[the study of doping limits (r2SCAN, against HSE06's band edges)] Rb3Hg2Cl2F5 (space group #139): n-type dopability limit below the conduction-band minimum (CBM) = 0.63 eV
[the study of doping limits (r2SCAN+rVV10, against HSE06's band edges)] NaSmTe2 (space group #166): n-type dopability limit below the conduction-band minimum (CBM) = -0.498 eV, p-type dopability limit above the valence band edge = 0.09 eV
[the study of doping limits (r2SCAN, against HSE06's band edges)] scandium aluminate perovskite: n-type dopability limit below the conduction-band minimum (CBM) = 1.116 eV, p-type dopability limit above the valence band edge = 0.74 eV
[the study of doping limits (r2SCAN, against HSE06's band edges)] Na2PdSe2 (space group Cmc21): n-type dopability limit below the conduction-band minimum (CBM) = -0.181 eV, p-type dopability limit above the valence band edge = -0.56 eV
[the study of doping limits (r2SCAN, against HSE06's band edges)] MgCd4Se5 (space group #156): n-type dopability limit below the conduction-band minimum (CBM) = -0.77 eV
[the study of doping limits (r2SCAN, against HSE06's band edges)] zircon-type scandium arsenate (space group #141): n-type dopability limit below the conduction-band minimum (CBM) = 1.07 eV, p-type dopability limit above the valence band edge = 1.39 eV
[the study of doping limits (r2SCAN, against HSE06's band edges)] Sc3RhO6 (space group R-3): n-type dopability limit below the conduction-band minimum (CBM) = 1.317 eV, p-type dopability limit above the valence band edge = -0.33 eV
[the study of doping limits (r2SCAN, against HSE06's band edges)] Zn2SnSiP4 (space group #82): n-type dopability limit below the conduction-band minimum (CBM) = 0.33 eV, p-type dopability limit above the valence band edge = 0.06 eV
[the study of doping limits (r2SCAN, against HSE06's band edges)] Sr4HfO6 (space group #167): n-type dopability limit below the conduction-band minimum (CBM) = 0.82 eV, p-type dopability limit above the valence band edge = 1.39 eV
[the study of doping limits (r2SCAN, against HSE06's band edges)] Mg2B2O5 (space group P-1): n-type dopability limit below the conduction-band minimum (CBM) = 1.57 eV, p-type dopability limit above the valence band edge = 0.62 eV
[the study of doping limits (r2SCAN+rVV10, against HSE06's band edges)] zincblende zinc selenide (space group #216): n-type dopability limit below the conduction-band minimum (CBM) = -0.04 eV, p-type dopability limit above the valence band edge = -0.51 eV
[the study of doping limits (r2SCAN+rVV10, against HSE06's band edges)] Mg2Ga2Te2S3 (space group #164): n-type dopability limit below the conduction-band minimum (CBM) = 0.024 eV, p-type dopability limit above the valence band edge = 0.60 eV
[the study of doping limits (r2SCAN+rVV10, against HSE06's band edges)] Bi2Mg4O9 (space group #165): n-type dopability limit below the conduction-band minimum (CBM) = -0.61 eV, p-type dopability limit above the valence band edge = 1.40 eV
[the study of doping limits (r2SCAN, against HSE06's band edges)] nordenskiöldine (CaSn(BO3)2): n-type dopability limit below the conduction-band minimum (CBM) = 0.85 eV, p-type dopability limit above the valence band edge = 1.27 eV
[the study of doping limits (r2SCAN+rVV10, against HSE06's band edges)] Hg2CdTeSe2 (space group Cmc21): n-type dopability limit below the conduction-band minimum (CBM) = -0.60 eV, p-type dopability limit above the valence band edge = -0.05 eV
[the study of doping limits (r2SCAN, against HSE06's band edges)] Zn4BeS5 (space group #119): n-type dopability limit below the conduction-band minimum (CBM) = 0.77 eV, p-type dopability limit above the valence band edge = -0.21 eV